First-principles data

* Pb₂CaB₆O₁₂ (#148), under biaxial strain of -0.75% in the (0001) plane: r2SCAN+rVV10 directional harmonic mean hole mass ⟨1/mh*⟩⁻¹ 1.491 m0, strain energy per atom 1.052 meV/atom, average in-plane normal stress (+ tensile, − compressive) -1.523 GPa